First-principles data

aqueous Si-Si cleavage reaction between HF and the SiH₂(SiH₃)-SiH₃ cluster model of silicon, 1 further explicit water, etchant at 1 mol/L, associative path | ωB97M-V/C-PCM//B3LYP-D4 (remark: this method missed its lab check; a structure keeps a stray imaginary mode) | Gibbs energy of the intermediate relative to the separated reactants (adduct, 25 °C): 157.8 kJ/mol
reaction Si(OSiH₃)F₂-OSiH₃ + CH3COOH (aq, Si-O cleavage, SiO₂ cluster model), microsolvated by 3 extra waters, 1 mol/L etchant, associative route | PBE0-D3(BJ)/SMD//B3LYP-D4 (remark: this method missed its lab check) | Gibbs energy of the intermediate relative to the separated reactants (adduct, 25 °C): 45.9 kJ/mol